Task: estimate the r2SCAN+rVV10 result for the reaction O-H* + HfCp(OMe)3 → O-Hf(C5H5)(OMe)2* + MeOH (HfCp(OMe)3 = (cyclopentadienyl)trimethoxohafnium) on methylated amorphous SiO2 (a model of SiOCH), with 2.8 Si-CH3 and 1.4 OH per nm² (1.45 nm² cell) (remark: one patch of a glass that a learned potential made; the slab may have a lower form).
Answer: Bader net atomic charge of the reacting H at the saddle point 0.64 e and Bader net atomic charge of the reacting Hf at the saddle point 2.54 e

Q: What does r2SCAN + dilute-defect thermodynamics with r2SCAN vibrations give for a Ca_i center in rhombohedral calcium disilicide in R-3m (most stable open-site configuration found, dumbbells excluded) (remark: not checked against measurements)?
A: The base-10 logarithm of the equilibrium number of defects per lattice site at 400 °C in the stoichiometric compound is -28.8, the base-10 logarithm of the equilibrium number of defects per lattice site at 400 °C in off-stoichiometric material with 0.2 at.% excess calcium is -19.9 and the base-10 logarithm of the equilibrium number of defects per lattice site at 400 °C in off-stoichiometric material with 0.2 at.% excess silicon is -33.2.

Task: estimate the r²SCAN result for Zr on Hf's site next to interstitial H in monoclinic HfO2 in P21/c (charge -1, C1 symmetry, local vibrational mode: the 2nd highest of 3).
Answer: harmonic wavenumber 1398 cm⁻¹ and harmonic vibrational frequency of the deuterated defect (H → D) 1002 cm⁻¹

Task: estimate the r²SCAN result for Cl on O's site next to a vacancy of O in Cu2O in Pn-3m (charge +1).
Answer: Bader partial charge q on one oxygen atom lying 4.3 Å from the defect center -1.10 e and Bader partial charge q on one oxygen atom lying 4.4 Å from the defect center -1.10 e

Q: What does r2SCAN+rVV10 give for a slab model of the monoclinic HfO2 (-111) surface (P21/c, free-standing, 6 cation layers) (bare, doped with 1 La for Hf and 1 F for O per 44 Å² cell, dopants in the second cation layer) (remark: not checked against measurements)?
A: The solution energy (taking up hexagonal La2O3 and HF and giving off monoclinic HfO2 and H2O) is 0.183 eV per La and the doping-induced change in the vacuum level difference (dopant-side surface minus opposite surface) is 0.48 eV.

Task: estimate the HSE result for interstitial H near the interface of SiO2 on 4H-SiC(1-100) (0.9 Å into the amorphous SiO2 from interface 1, bonded to 1 O at charge +1, bonded to 1 O at charge -1) (remark: one site in one model; the H stays a proton, with its electrons on the stack's own atoms; this method missed its lab check; includes rebonding).
Answer: ΔQ (+1/-1) 7.1 amu^½ Å

Task: estimate the ωB97M-V//ωB97X-D3(BJ) result for the association complex formed by InCl3 and Al(C2H5)3 in the gas phase before they exchange ligands to yield In(C2H5)Cl2 and Al(C2H5)2Cl (singlet state) (remark: not checked against measurements).
Answer: ΔH_298 with respect to the isolated reactants -58.8 kJ/mol

Task: estimate the r²SCAN result for the 12 Ga atoms in amorphous In-Ga-Zn-O (In:Ga:Zn = 2:1:3) (quenched, defect-free, sample ID 1) (remark: not checked against measurements; a learned potential made the glass).
Answer: initial-state Ga 1s core-level shift (CLS) from the mean binding energy of all Ga sites, averaged over the 6 with 4 O nearest neighbours -0.03 eV and initial-state Ga 1s core-level shift (CLS) from the mean binding energy of all Ga sites, averaged over the 6 with 5 O nearest neighbours 0.03 eV

Q: What does rev-vdW-DF2 give for cyclo[C(CH3)(SiH3)CHCHCHCH]* → cyclo[C(CH3)(SiH2)CHCHCHCH]* + H* on the Sc/Si-terminated ScSi(010) surface (axes c < a < b) (remark: this method missed its lab check; the program warned about an electronic state; it probably has a faster way to split)?
A: The barrier height from the adsorbed reactant to the transition state is 0.32 eV and the apparent activation energy relative to the gas-phase reactant is -1.78 eV.

Q: What does GGA-PBEsol give for a Nb_Al center in L12 scandium trialuminide (remark: not checked against measurements)?
A: The Ω_rel is 6.9 Å³, the lowest (most negative or least positive) strain derivative of the formation energy among defect orientations, (001) biaxial tension is -85 meV/%, the biaxial strain coefficient of the defect formation energy ((001) plane, tensile positive), highest value over all orientations is -15 meV/%, the minimum ∂E_form/∂ε over orientations, uniaxial tension along [100] with lateral relaxation is -64 meV/% and the strain sensitivity of the defect formation energy under [100] uniaxial tensile stress, signed maximum over orientations is -6 meV/%.

Q: What does RPBE + transition-state theory with a kT/h prefactor give for a twofold-coordinated N with a dangling bond (bonded to two Si) near Si3N4/GaN interfaces on polar GaN faces (2.4 Å into the amorphous Si3N4 from interface 2, the N face, (000-1), of GaN against Si3N4, total charge 0, reaction: N-H + H′2 → N-H′ + HH′) (remark: one path at one site in one model; an end point may not be fully relaxed; more than one step, with one saddle converged; not checked against measurements)?
A: The base-10 logarithm of the reverse rate constant (s⁻¹) including zero-point energy at 125 °C is -0.7 and the base-10 logarithm of the reverse rate constant (s⁻¹) including zero-point energy at 400 °C is 5.1.

Task: estimate the rev-vdW-DF2 result for the band of the antisymmetric Ge-H stretch of GeH3 bonded to Si (4 modes per cell) at the reacting site after the step Ge2H6(g) → GeH3* + GeH3* (at the two atoms of one dimer (bare Si and bare Si)) on otherwise H-covered Si0.25Ge0.75(001)-2×1 (2.5 nm² cell) (remark: the product may have lower forms).
Answer: intensity-weighted band centre (harmonic) 2062 cm⁻¹

Q: What does DFT-LDA give for vacancy-compensated Al-doped HfO2 (monoclinic, P21/c) with 6.25% Al on cation sites and 1.56% vacancies on O sites (in-plane lattice fixed to the polar phase's (001) plane at -2% biaxial strain, most stable orientation of this phase, one Hf30Al2O63 special quasirandom structure) (remark: not checked against measurements)?
A: The energy relative to the polar orthorhombic Pca2_1 film is -35.3 meV per formula unit.

Q: What does r2SCAN + T-matrix and Boltzmann transport give for Hf on Si's site in beta-Si3N4 in P63/m (neutral, 1e20 defects/cm³) (remark: this method missed its lab check; this method makes the pure crystal's conductivity far too high)?
A: The average inverse relaxation time for phonon-defect scattering at 2 THz (force-constant change ΔK only) is 1.2 ns⁻¹, the average inverse relaxation time for phonon-defect scattering at 3 THz (force-constant change ΔK only) is 16 ns⁻¹, the average inverse relaxation time for phonon-defect scattering at 4 THz (force-constant change ΔK only) is 29 ns⁻¹, the average inverse relaxation time for phonon-defect scattering at 6 THz (force-constant change ΔK only) is 170 ns⁻¹, the average inverse relaxation time for phonon-defect scattering at 8 THz (force-constant change ΔK only) is 140 ns⁻¹ and the average inverse relaxation time for phonon-defect scattering at 12 THz (force-constant change ΔK only) is 97 ns⁻¹.

Q: What does CCSD(T)//ωB97X-D3(BJ) give for the gas-phase ion-pair formation e⁻ + S(OMe)2 → S(OMe)⁻ + OCH3⁺ (rearranged) + e⁻ (remark: not checked against measurements)?
A: The minimum energy thermochemically required for the reaction at 0 K is 8.22 eV.

Task: estimate the HSE06 on r2SCAN geometries result for an O atom (neighbours Zn at 1.92 Å (which has 3 O), Zn at 1.98 Å (4 O), Zn at 2.02 Å (4 O), In at 2.20 Å (6 O); 3.52 Å from the defect) at an O vacancy (charge +1; the missing O was bonded to 4 Zn; nearest metals Zn at 2.0 Å, Zn at 2.1 Å, Zn at 2.2 Å, Zn at 3.2 Å and Zn at 3.3 Å) in amorphous In-Ga-Zn-O (In:Ga:Zn = 1:1:4) (remark: not checked against measurements; a learned potential made the glass; this form is never the stable one in HSE06).
Answer: ¹⁷O a_iso -23.9 MHz, principal ¹⁷O hyperfine coupling constant of smallest magnitude -18.6 MHz, principal value of A(¹⁷O) with the second-largest magnitude -18.8 MHz and oxygen-17 principal hyperfine parameter A of largest magnitude -34.4 MHz

Task: estimate the r²SCAN result for a Zn atom (bonded to 5 O; 3.47 Å from the defect) at interstitial H (charge -1; as H on metal; nearest metals Zn at 1.6 Å, Zn at 1.7 Å, In at 2.3 Å, Ga at 3.3 Å and Zn at 3.5 Å) in amorphous InGaZnO4 of low density (5.53 g/cm³) (remark: not checked against measurements; a learned potential made the glass; usually not the lowest form at this charge; without the cell's charged background, about 0.2 eV higher per unit of positive charge; with the core hole its sign may differ).
Answer: Zn 1s binding energy shift in the initial-state approximation, relative to the Zn mean in the pristine film -0.29 eV and ΔEB(Zn 1s, initial state) with respect to the same site in the defect-free cell 0.00 eV

Task: estimate the r²SCAN result for nitrogen interstitial at the 30° Shockley partial in cubic silicon in Fd-3m (Burgers vector 1/6⟨112⟩, line along ⟨110⟩, glide plane (111), core structure: glide set, with its core atoms paired along the line, one defect per 15.4 Å of line) (remark: this method missed its lab check).
Answer: Eb to the dislocation (Eb > 0 attractive), EF − E_VBM = 0.14 eV 1.27 eV and Eb to the dislocation (Eb > 0 attractive), EF − E_VBM = 0.73 eV 1.32 eV

Q: What does rev-vdW-DF2 give for Al(N(CH3)2)3 adsorbed on Al-terminated γ-TiAl(110) (remark: this method missed its lab check on binding energies)?
A: The Gibbs adsorption energy within the harmonic approximation at 200 °C and 10 Pa is -1.14 eV, the Gibbs adsorption energy within the harmonic approximation at 300 °C and 10 Pa is -0.82 eV and the Gibbs adsorption energy within the harmonic approximation at 400 °C and 10 Pa is -0.51 eV.

Q: What does rev-vdW-DF2 with HSE06 band edges give for a Hf_Nb center in ferroelectric lithium niobate in R3c (each chemical potential set to the energy per atom of the pure element) (remark: not checked against measurements)?
A: The E_form (EF at midgap) is -0.72 eV and the most stable charge state with the Fermi level at midgap is -1 e.

Task: estimate the r2SCAN ΔSCF result for the nearest metal to an H on metal at an O vacancy holding two H (charge 0) in indium gallium oxide (amorphous, 1 In per 5 Ga) (remark: not checked against measurements; a learned potential made the glass).
Answer: Ga 2p binding energy minus its mean value in the defect-free film (averaged over 4 Ga sites) -0.47 eV, minimum Ga 2p core-level binding-energy shift over 4 Ga sites (relative to the Ga mean in the defect-free film) -0.63 eV, Ga 2p core-level binding energy shift relative to the Ga average in the defect-free film (maximum over 4 sites where the atom is Ga) -0.35 eV and Ga 2p binding energy shift scatter (1σ, 4 sites where the selected atom is Ga) 0.12 eV

Q: What does r²SCAN give for ZrO2:(Lu,Ta) in the polar Pca2₁ phase, on 3.12% and 3.12% of cation sites respectively (zero pressure, one Zr30LuTaO64 SQS) (remark: not checked against measurements)?
A: The isotropic aggregate bulk modulus, (KV + KR)/2 is 202 GPa and the Hill-averaged shear modulus is 106 GPa.

Task: estimate the B2GP-PLYP-D3(BJ)//ωB97X-D3(BJ) result for the gas-phase dissociative electron attachment e⁻ + NiCl2(NCMe) → NiCl(NCMe) + Cl⁻ (NCMe: acetonitrile) (remark: not checked against measurements).
Answer: minimum energy thermochemically required for the reaction at 0 K -1.12 eV

Task: estimate the HSE06 (partly with r2SCAN force constants) + T-matrix and Boltzmann transport result for V_In in zinc blende indium arsenide in F-43m (defect charge -3, carrier-phonon scattering not included) (remark: the same calculation in r2SCAN missed its lab check on dopants that give free carriers; the defect's scattering is probably a little low; from a small supercell, whose images affect the defect strongly; a lower structure may have been missed; this charge state may not be the stable one).
Answer: κ_lat(300 K) at a defect concentration of 1×10¹⁷ cm⁻³ 27.1 W/m·K, κL at 300 K with 1 × 10¹⁸ defects/cm³ 26.0 W/m·K, lattice thermal conductivity κl (300 K, 1e19 defects/cm³) 19.9 W/m·K, κ_latt(300 K) at a defect concentration of 1×10²⁰ cm⁻³ 9.38 W/m·K and phonon thermal conductivity at 300 K and a defect density of 1 × 10²¹ cm⁻³ 3.59 W/m·K

Task: estimate the HSE06 + Boltzmann transport with a constant relaxation time result for antiperovskite Sc3InC (at the r2SCAN equilibrium geometry) (remark: the same calculation in r2SCAN missed its lab check on Hall coefficients for a constant mean free path; its Fermi surface is small, so slight doping could change this greatly).
Answer: weak-field ordinary Hall coefficient at 295 K -131 ×10⁻¹⁰ m³/C

Task: estimate the harmonic transition-state theory on RPBE//rev-vdW-DF2 result for cyclo[CH2CH2CH2CH2CH]* → cyclo[CH2CH2CH2CHCH]* + H* on Al-terminated θ-CuAl2(001).
Answer: log10(kf/s⁻¹) at 200 °C 2.5, log10(kf/s⁻¹) at 300 °C 4.3, log10(kf/s⁻¹) at 400 °C 5.6 and log10 of the reverse reaction rate per site in s⁻¹ at unit coverages and 300 °C 6.5

Q: What does HISS give for Ti substituting for Zn, with H added, near the a-Al2O3/a-InGaZn4O7 interface (at a depth of 2.3 Å in amorphous InGaZn4O7 from interface 1) (remark: one site in one model; a metastable level in HSE06; the glass itself may hold the carrier; includes a wider rearrangement of the stack; a lower state of another sort isn't counted; the same calculation in HSE06 missed its lab check)?
A: The Et − Ev (+2/+1), a-InGaZn4O7 is 3.38 eV.

Task: estimate the B2GP-PLYP-D3(BJ)//ωB97X-D3(BJ) result for the gas-phase dissociative ionization e⁻ + IrCp(OH2) → Ir(OH2)⁺ + Cp + 2 e⁻ (remark: not checked against measurements; includes a large, rough spin-orbit shift; a ground state's spin is unsure).
Answer: minimum energy thermochemically required for the reaction at 0 K 10.93 eV

Task: estimate the HSE result for a Cl_N center in wurtzite aluminum nitride in P6_3mc (charge +1, spin 1/2, about Cs symmetry, nucleus: Al with 4 N at 1.85 to 1.92 Å, 4.84 Å from the atom with the most spin) (remark: the isotropic part lacks core polarization).
Answer: isotropic hyperfine parameter a for ²⁷Al 22.6 MHz and axial hyperfine coupling constant b of ²⁷Al with A∥ = a + 2b 1.19 MHz

Task: estimate the HSE result for a C_i center in rutile magnesium fluoride (remark: a lower state may be missing; the guest may have taken a host atom's site; the host's gap may be too narrow; this method missed its lab check).
Answer: (−/3−) charge transition level above the VBM 8.94 eV and (−/3−) charge transition level below the CBM 0.53 eV

Task: estimate the rev-vdW-DF2 result for the fragmentation of surface-bound Al(CH3)3 into surface-bound Al(CH3)2 and CH3 on the (110) face of molybdenum initially covered by 7.1 CH3/nm² (cell cross-section 1.12 nm^2) (remark: this method missed its lab check on clean surfaces' barriers; the layer rearranges into a higher form than its reference, and a lower one may exist; getting through the layer probably has a higher barrier).
Answer: barrier height from the adsorbed reactant to the transition state 0.71 eV and apparent activation energy relative to the gas-phase reactant 0.15 eV

Task: estimate the rev-vdW-DF2 result for the surface reaction SiH(CH3)3_ads → Si(CH3)3_ads + H_ads on Ru(0001) with 11.8 × 10¹⁴ cm⁻² of preadsorbed Si (cell cross-section 1.02 nm^2) (remark: this method missed its lab check on clean surfaces' barriers; the surface itself rearranges; the layer rearranges into a lower form than its reference; counts from the reactant's rearranged layer).
Answer: barrier height from the adsorbed reactant to the transition state 0.29 eV